formula & theory & 200 °C forward rate constant per site at unit coverages, log10(k/s⁻¹) & 300 °C forward rate constant per site at unit coverages, log10(k/s⁻¹) & 400 °C forward rate constant per site at unit coverages, log10(k/s⁻¹) & log10 of the reverse rate constant in s⁻¹ at 300 °C, per site at unit coverages \\
\hline
reaction SiCH₃* + H* → CH₄* + Si* on Ni/Si-terminated NiSi(111) & harmonic transition-state theory on RPBE//rev-vdW-DF2 & -11.0 & -6.9 & -4.0 & -4.5 \\